Calculated properties

Calculations on GaMoPd6 (space group P4/mmm) with r2SCAN yield a largest local spin moment inside an integration sphere of 0.98 μ_B.
Calculations on CuN3 (space group I41/amd) with r²SCAN+rVV10 yield a m*_DOS (electrons) of 0.50 m_e, a conduction-band effective DOS at 300 K of 8.9e+18 cm^-3, an E_CB2 − E_CB1 of 0.48 eV, a m_h* of 0.87 m_e, a hole DOS effective mass of 1.4 m_e and a VB effective density of states at 300 K of 4e+19 cm^-3.
Calculations on ScTe4 (space group P4/mcc) with r²SCAN+rVV10 yield a number of 3d electrons per scandium atom in filled states of 1.8, an occupied Sc 3d band center relative to the Fermi level of -1.98 eV, a number of 5s electrons per tellurium atom in filled states of 1.9, an occupied Te 5s band center relative to the Fermi level of -10.96 eV, a number of 5p electrons per tellurium atom in filled states of 4.2 and an occupied Te 5p band center relative to the Fermi level of -2.57 eV.
With r2SCAN, we obtain for AlInZr (space group I41/amd) (remark: metallic, and in good metals electrons carry most of the heat) a bulk-to-shear modulus ratio of 1.48, a speed of longitudinal sound waves of 5.42 km/s, a transverse acoustic velocity of 3.23 km/s, a v_m of 3.58 km/s, a T_Debye of 393 K and a κ_min of 0.90 W/m·K.
Calculations on AlGa2Ti3 (space group Cmmm) with r2SCAN yield a Ti 3d PDOS at E_F (states/eV/Ti atom) of 1.07, a Ga 4s PDOS at E_F (states/eV/Ga atom) of 0.008, a Ga 4p PDOS at E_F (states/eV/Ga atom) of 0.15 and an Al 3p PDOS at E_F (states/eV/Al atom) of 0.15.
With r²SCAN+rVV10, we obtain for C14H26NiO6 (space group P-1) a ∂E_g/∂p of -76.0 meV/GPa, a calculated volumetric deformation potential of the energy gap of 0.99 eV, a calculated logarithmic volume derivative of the minimum direct bandgap of 0.89 eV and an incompressibility K of 13.0 GPa.
With HSE06, we obtain for AlCuGa4Te8 (space group P-42m) a calculated minimum direct band gap of 0.96 eV, a calculated energy gap including spin-orbit interaction of 0.72 eV and a calculated minimum direct band gap with spin-orbit coupling of 0.72 eV.
With r2SCAN, we obtain for Sc2Th (space group R-3m) a real part ε_1 of the complex permittivity for 633 nm light of -5.4 and an imaginary part of the dielectric function at 633 nm of 31.
Calculations on AuNb5Rh4 (space group P4/mmm) with r2SCAN yield a reflectivity at 450 nm of 57 %, a reflectivity at 550 nm of 63 %, a reflectivity at 633 nm of 62 % and a reflectivity at 650 nm of 62 %.
Calculations on Br3Ca2SbYb (space group P4/mmm) with r²SCAN+rVV10 yield a m_e* (∥ ab) of 0.52 m_e and an electron effective mass along c of 0.28 m_e.
With r2SCAN, we obtain for PtRh2Zn4 (space group I4/mmm) (remark: metallic, and in good metals electrons carry most of the heat) a bulk-to-shear modulus ratio of 2.21, a speed of longitudinal sound waves of 4.99 km/s, a transverse acoustic velocity of 2.65 km/s, a v_m of 2.96 km/s, a T_Debye of 358 K and a κ_min of 0.95 W/m·K.
Calculations on Sc3Ir2Ga (space group P4/mmm) with r2SCAN (remark: metallic, and in good metals electrons carry most of the heat) yield a bulk-to-shear modulus ratio of 3.13, a speed of longitudinal sound waves of 4.49 km/s, a transverse acoustic velocity of 2.13 km/s, a v_m of 2.39 km/s, a T_Debye of 276 K and a κ_min of 0.73 W/m·K.
Calculations on CaF12Nb2 (space group C2) with r²SCAN+SOC yield a valence-band spin splitting Δ_v of 5 meV and a conduction-band spin splitting Δ_c of 0.00 meV.
Calculations on LaAg5S4 (space group C2/m) with r2SCAN yield a valence-band separation E_v1 − E_v2 of 0.08 eV.
Calculations on CoMnO4 (space group P-1) with r²SCAN+U yield an E_f of -1.33 eV atom⁻¹.
With r²SCAN+U shifted to the HSE06 gap, we obtain for MnSb2O6 (space group P321) an ordinary-ray index of refraction at a wavelength of 589 nm of 2.04 and a refractive index at 589 nm for light polarized along c of 2.00.
With r2SCAN, we obtain for Sr2Ni3Sn5 (space group Ibam) a V/N of 22.2 A^3/atom.
With r2SCAN, we obtain for Ba2Fe2NP2 (space group C2/m) an average spin moment per Fe atom including induced moments of 3.32 μ_B.
Calculations on Ca2CuPt2 (space group C2/c) with r2SCAN yield a CIE 1976 lightness of 73, a CIELAB a* (+ red, − green) of 2, a b* (CIELAB color) of 0.00 and a chroma in the CIE L*a*b* colour space of 2.
Calculations on Nb5W4 (space group I4/mmm) with r2SCAN yield a ρ × λ (worst axis) of 9.57 ×10⁻¹⁶ Ω m².
Calculations on Bi2HfP2Zr3 (space group P3m1) with r2SCAN yield an ε″ (interband, 3 eV) of 17 and an ε″ (interband, 5 eV) of 8.8.
With r2SCAN, we obtain for Pd3Se (space group Cmcm) a plasma frequency ω_p of 3.59 eV, a root-mean-square Fermi velocity of 4.08 ×10⁵ m/s, an interconnect figure of merit ρλ of 17.0 ×10⁻¹⁶ Ω m², a minimum plasma frequency of 3.42 eV, a maximum plasma energy ħω_p of 3.75 eV and a ρλ product along the best axis of 16.0 ×10⁻¹⁶ Ω m².
Calculations on NaCu2(SO4)2(OH)·H2O (space group Cm) with r2SCAN yield an energy separation to the next valence band of the same spin of 0.28 eV.
With r²SCAN+U, we obtain for FeLiO8Se2 (space group C2/m) an elastic tensor component C44 of 30.2 GPa, an elastic tensor component C55 of 39.2 GPa, an elastic tensor component C66 of 40.1 GPa, an elastic tensor component C15 of 14.3 GPa, an elastic tensor component C25 of 13.3 GPa and an elastic tensor component C35 of 18.8 GPa.
With r2SCAN, we obtain for tin-119 Mössbauer spectra of F12K6Sn (space group R-3) a Sn isomer shift δ (vs. CaSnO3 or SnO2) of -0.26 mm/s, a tin quadrupole splitting Δ of -0.27 mm/s, a zz component of the Sn electric-field-gradient tensor in its principal axis system of 3.29 ×10²¹ V/m² and a η of the EFG at Sn of 0.00.
With r2SCAN, we obtain for La3P5Ti (space group P63/mcm) a reflectivity at 450 nm of 45 %, a reflectivity at 550 nm of 43 %, a reflectivity at 633 nm of 47 % and a reflectivity at 650 nm of 47 %.
With r²SCAN+rVV10 shifted to the HSE06 gap, we obtain for Cl6CsSbTl2 (space group R3) an ordinary-ray index of refraction at a wavelength of 589 nm of 2.02 and a refractive index at 589 nm for light polarized along c of 1.96.
With r2SCAN, we obtain for K4MgO12W3 (space group P-1) an elastic tensor component C45 of 0.6 GPa, an elastic tensor component C46 of -1.7 GPa and an elastic tensor component C56 of 1.1 GPa.
With r2SCAN, we obtain for iridium-193 Mössbauer spectra of pyrochlore Ir2Lu2O7 a δ(Ir) relative to metallic Ir of -0.96 mm/s.
With r²SCAN+rVV10, we obtain for BaSrCu2 (space group P63mc) a real part ε_1 of the complex permittivity for 633 nm light of -11 and an imaginary part of the dielectric function at 633 nm of 7.7.
With r2SCAN, we obtain for In2Pt3Sc2 (space group C2/m) a N(E_F) with SOC of 0.50 per eV per atom.
With r²SCAN+SOC, we obtain for KPaPtS3 (space group Cmcm) a valence-band spin splitting Δ_v of 0.00 meV, a VB spin-splitting coefficient α of 0.00 eV Å, a conduction-band spin splitting Δ_c of 0.00 meV and a conduction-band spin-splitting coefficient α of 0.00 eV Å.